DFT results

Calculations on a (110) film of Cu4Al (about 12 Å thick ({210} on the underlying cubic axes), with Pt for the outermost Cu) with PBEsol yield an electron work function of 4.9 eV. With HSE06, we obtain for a (11-20)-oriented surface of magnesium hexafluorostannate (space group R-3) (5.3-Å-thick slab) (remark: doubtful: the cells may differ in a second way, such as a distortion that only some of them made, so their differences needn't come from the stated change) an ionization potential (IP) of 11.5 eV. Calculations on gallium at the mercury position (Ga_Hg) in ordered Cd0.25Hg0.25Zn0.5Te (space group Cm) (1 of 4 replaced) with r2SCAN yield a calculated widest DOS gap near the Fermi level E_F of 0.532 eV and a calculated gap between the highest occupied and lowest unoccupied levels of 0.000 eV. With HSE06, we obtain for a (101)-oriented film of Ta2Al (ca. 10 Å thick, outermost aluminum exchanged for cobalt) a calculated bandgap energy of 0.0 eV. Calculations on phosphorus at the tellurium position (P_Te) (site 1 of 2) in Y8GeAs3Te4 (space group R-3m) (1 of 8 replaced) with r2SCAN yield a substitution energy E_sub of -0.1 eV. Calculations on MgAlNO (space group Pca21) with SevenNet-0 (machine-learned potential) yield an incompressibility of 152 GPa. With r2SCAN+SOC, we obtain for Hf2CSe (space group R3m) a N(E) within ~0.4 eV of E_F of 0.151 states/eV per atom. With HSE06, we obtain for YAgSSe (space group R-3m) a calculated widest DOS gap near the Fermi level E_F of 2.437 eV and a calculated gap between the highest occupied and lowest unoccupied levels of 2.437 eV. With HSE06+D3(BJ), we obtain for Hf2TaSe3Te3 (space group Cm) (remark: doubtful: it includes the strain energy of another functional's geometry) a formation enthalpy of -1.0 eV per atom. Calculations on gallium at the platinum position (Ga_Pt) (next to 4 Au and 8 Pt) in Pt6AuIn (space group P4/mmm) (1 of 24 replaced) with SOGGA yield a substitution energy E_sub of -1.1 eV. Calculations on a (110)-oriented surface of bismuth tetroxide (space group C2/c) (15.4-Å-thick slab) with MS1 yield an electron work function of 5.2 eV. Calculations on AgNCO (space group P21/m) with HSE06+D3(BJ) yield a calculated bandgap energy of 3.4 eV. With PBEsol, we obtain for a (11-20)-oriented surface of CdIn4Sb4S (space group R3m) (4.5-Å-thick slab) an E_vac − E_CBM of 3.7 eV. Calculations on a (110)-oriented surface of ZrPbO4 (space group I41md) (9.8-Å-thick slab) with MACE-MPA-0+D3(BJ) (machine-learned potential) yield a surface energy per unit area of 1.1 J/m^2. With r2SCAN, we obtain for a neutral Cd vacancy (site 3 of 5) in Cd5STe4 (space group Cm) (30-atom cell, from the pure elements) an E_form of 2.9 eV. With HSE06, we obtain for a neutral molybdenum-site vacancy (v_Mo) in V5Mo (space group P-3m1) (calculated in a cell of 36 atoms) a N(E) within ~0.4 eV of E_F of 1.077 states/eV per atom.